Gd2Ag in I4/mmm by r2SCAN → shortest Gd–Ag distance 3.16 Å
triclinic TlAg2HfCl8 in P-1 by r²SCAN+rVV10 → shortest Hf–Cl distance 2.45 Å, shortest Ag–Cl distance 2.60 Å, shortest Tl–Cl distance 2.67 Å
La4RhPS2 in P2/m by r²SCAN+rVV10 → shortest La–Rh distance 2.87 Å, shortest La–P distance 2.94 Å, shortest La–S distance 2.98 Å
rhombohedral MgAg5 in R32 by r2SCAN → shortest Ag–Ag distance 2.89 Å, shortest Mg–Ag distance 2.90 Å
α″-Cd3As2 by r²SCAN+rVV10 → shortest Cd–As distance 2.60 Å
Ca2NpVO6 in P21/c by r2SCAN → shortest V–O distance 1.98 Å, shortest Np–O distance 2.10 Å, shortest Ca–O distance 2.33 Å
triclinic C18H13BrSe in P-1 by r²SCAN+rVV10 → shortest C–H distance 1.08 Å, shortest C–C distance 1.37 Å, shortest C–Br distance 1.91 Å, shortest C–Se distance 1.93 Å
monoclinic Cs3Y2NpTe6 in C2/m by r²SCAN+rVV10 → shortest Y–Te distance 3.11 Å, shortest Np–Te distance 3.17 Å, shortest Cs–Te distance 3.75 Å
tetragonal Ta2FePt in P4/mmm by r2SCAN → shortest Ta–Fe distance 2.63 Å, shortest Pt–Pt distance 2.87 Å
monoclinic Sc6GaP2Se3 in C2/m by r2SCAN → shortest Sc–P distance 2.61 Å, shortest Sc–Ga distance 2.68 Å, shortest Sc–Se distance 2.73 Å
monoclinic K3NaTh2Te6 in C2/m by r²SCAN+rVV10 → shortest Th–Te distance 2.97 Å, shortest Na–Te distance 3.25 Å, shortest K–Te distance 3.44 Å
monoclinic GaSbS3 in P21/c by r²SCAN+rVV10 → shortest Ga–S distance 2.29 Å, shortest Sb–S distance 2.46 Å
tetragonal Mg5Rh4Cu in P4/mmm by r2SCAN → shortest Mg–Rh distance 2.62 Å, shortest Mg–Cu distance 2.71 Å
La2Ni2InAl in Cm by r2SCAN → shortest Ni–Al distance 2.43 Å, shortest La–Ni distance 2.63 Å, shortest Ni–In distance 2.65 Å
tetragonal BaAl2Se4 in P4/nbm by r²SCAN+rVV10 → shortest Al–Se distance 2.40 Å, shortest Ba–Se distance 3.39 Å
monoclinic Sn2NbCl8 in C2/m by r²SCAN+rVV10 → shortest Nb–Cl distance 2.35 Å, shortest Sn–Cl distance 2.64 Å